Calculated properties

wurtzite ZnO doped with 8.33% Ca on the cation sites, single-domain (0001) epitaxial film, +1% biaxial strain, alloy modeled by one Zn44Ca4O48 SQS; r2SCAN+rVV10 (remark: this method missed its lab check); effective d33 of a film clamped by its substrate, along the film normal 10.11 pm/V
trisilylamine adsorbed on bare MgO(100), 0.71 intact molecules per nm²; ωB97M-V//r2SCAN+rVV10 (remark: not checked against measurements; at best metastable, as a reacted form is lower in r2SCAN+rVV10); ΔE_ads (negative means binding) -1.23 eV
baddeleyite-type HfO2, C at the O position, C1-symmetric defect at the 4-fold O site, q = -2; RPBE at r2SCAN's lattice; average distance between the defect C atom and 4 neighboring Hf atoms 2.114 Å
ZrF4 bulk [C2/c], etch reaction ZrF4(s) + PMe3(g) → ZrF4(PMe3)(g); r2SCAN+rVV10; net reaction energy per atom removed 1.67 eV
N on O's site in amorphous In-Ga-Zn oxide (In:Ga:Zn = 2:1:3), at an O site originally bonded to Zn at 1.85 Å, Zn at 2.10 Å, In at 2.15 Å; DD-PBE0 (remark: a learned potential made the glass; not checked against measurements, and a related check on crystals missed; a single hole may be bound too weakly; one site in one model); effective correlation energy U_eff -0.46 eV
anatase TiO2 with 2 In for Ti and 2 interstitial H in 8 formula units, lowest arrangement found, stress-free, space group P1, the ideal anatase cell's axes a ≤ b; r2SCAN+rVV10 (remark: this method missed its lab check); polar soft-mode frequency ωSM along a 254 1/cm; soft TO mode frequency for E ∥ b 118 1/cm; c-axis soft-mode frequency 210 1/cm; fraction of the a-axis ionic permittivity due to the soft mode 0.32; soft-mode fraction of the ionic dielectric constant along b 0.45; fractional soft-mode contribution to ε_ion along c 0.18
monoclinic As2Se3 [C2/m], Cu in an interstitial position; r2SCAN+rVV10 with HSE06 band edges (remark: a lower state may be missing; this method missed its lab check on levels); E_ZPL (hole capture, initial charge -1) 0.56 eV; lattice relaxation energy for hole capture by the -1 charge state 0.26 eV; average phonon energy for hole capture in charge state -1 14 meV; Huang–Rhys factor (lower bound) for hole capture in the -1 charge state 19.2; classical energy barrier for hole capture by multiphonon emission at charge -1 0.08 eV; full width at half maximum of the emission band at room temperature for hole capture at charge -1 0.28 eV
otherwise adsorbate-free Si(001)-(2×1), reaction H* + Cl* → HCl(g) (recombinative desorption) at the two atoms of one dimer (Si-H and Ge-Cl), periodic surface cell, 2.36 nm²; r2SCAN+rVV10; ZPE correction to the reaction energy, with separated products as the final state -0.08 eV
oxidative addition RhCl(PF3)(g) + SiH2Cl2(g) → Rh(SiH2Cl)Cl2(PF3)(g); transition-state theory with Eckart tunneling on PBE0-D3(BJ)//ωB97X-D3(BJ) (remark: the same calculation in ωB97M-V missed its lab check on rates; in ωB97M-V at 300 °C it's limited by collisions, so only an upper bound; needs a change of spin, so may be far slower; overstated, as the saddle lies below the reactants; may be far slower at low pressure); common logarithm of the limiting high-pressure second-order rate constant in cm³/(molecule·s) at 100 °C via the singlet pathway -9.6; common logarithm of the limiting high-pressure second-order rate constant in cm³/(molecule·s) at 200 °C via the singlet pathway -9.5; common logarithm of the limiting high-pressure second-order rate constant in cm³/(molecule·s) at 300 °C via the singlet pathway -9.5; common logarithm of the limiting high-pressure second-order rate constant in cm³/(molecule·s) at 400 °C via the singlet pathway -9.7
β-Ga2O3, H in an interstitial position, defect charge +1, concentration 1e20 cm⁻³, carrier-phonon scattering not included; r2SCAN + T-matrix and Boltzmann transport (remark: this method missed its lab check on dopants that give free carriers; the defect's scattering is probably a little low); mean phonon-defect scattering rate τ⁻¹ at 1.5 THz from the force-constant perturbation VK alone 0.33 ns⁻¹; mean phonon-defect scattering rate τ⁻¹ at 2 THz from the force-constant perturbation VK alone 1.3 ns⁻¹; mean phonon-defect scattering rate τ⁻¹ at 3 THz from the force-constant perturbation VK alone 6.7 ns⁻¹; mean phonon-defect scattering rate τ⁻¹ at 4 THz from the force-constant perturbation VK alone 40 ns⁻¹; mean phonon-defect scattering rate τ⁻¹ at 6 THz from the force-constant perturbation VK alone 45 ns⁻¹
oxygen vacancy in 3:2:1 amorphous In-Ga-Zn oxide (In:Ga:Zn cation ratio), model 5 (174 atoms/cell); HSE06 (relaxed in HSE06) + transition-state theory with r2SCAN prefactors (remark: a learned potential made the glass; not checked against measurements); activation energy Ea for diffusion of the defect with charge +2 between 100 and 400 °C 1.35 eV; log10 D0 (cm²/s), q = +2, 100–400 °C -1.1
a-InGaZnO4 at a low density of 5.24 g/cm³, O atom (bonded to 2 Ga and 1 Zn at 1.84 to 2.02 Å), no defects, quench #7; LAK on r2SCAN geometries (remark: such values missed their lab check; a learned potential made the glass); ¹⁷O NMR quadrupolar coupling parameter C_Q 4.95 MHz
a-InGaZnO (In:Ga:Zn = 1:1:2), Ga atom (bonded to 4 O; 3.96 Å from the defect) (the higher in coupling of 2 such) at an O vacancy holding two H (charge 0; as two H on metals; the missing O was bonded to 3 In and 1 Zn; nearest metals In at 2.1 Å, Zn at 2.3 Å, In at 2.5 Å, In at 2.6 Å and Zn at 3.4 Å); LAK on r2SCAN geometries (remark: such values missed their lab check; a learned potential made the glass; includes a lasting rearrangement of the glass); ⁷¹Ga quadrupole coupling constant (C_Q) -13.6 MHz
diamond-cubic Ge [Fd-3m], interstitial F, at the measured lattice, charge -1; r2SCAN; q_Bader(Ge) averaged over 4 atoms 2.4 Å from the defect center 0.18 e; q_Bader(Ge) averaged over 3 atoms 2.8 Å from the defect center 0.05 e; q_Bader(Ge) averaged over 3 atoms 2.9 Å from the defect center 0.05 e; q_Bader(Ge) averaged over 5 atoms 4.7 Å from the defect center -0.01 e; q_Bader(Ge) for one atom 4.8 Å from the defect center -0.04 e; q_Bader(Ge) averaged over 3 atoms 4.9 Å from the defect center -0.04 e
zinc-blende BP, C at the P position, defect charge -1, concentration 1e20 cm⁻³, carrier-phonon scattering not included; PBEsol (partly with r2SCAN force constants) + T-matrix and Boltzmann transport (remark: the same calculation in r2SCAN missed its lab check on dopants that give free carriers; from a small supercell, whose images affect the defect strongly); lattice thermal conductivity (LTC) at T = 200 K 645 W/(m K); lattice thermal conductivity (LTC) at T = 400 K 265 W/(m K); lattice thermal conductivity (LTC) at T = 600 K 170 W/(m K)
a stack of MoSe2, WSe2 and WSe2 (bottom to top) in AbA CaC AcA stacking, sites lettered from the bottom, anions in capitals, strained to a common lattice; LDA (remark: not checked against measurements); energy of the valence band top measured from the vacuum level above -5.113 eV; conduction band edge with respect to the vacuum level above the slab -4.084 eV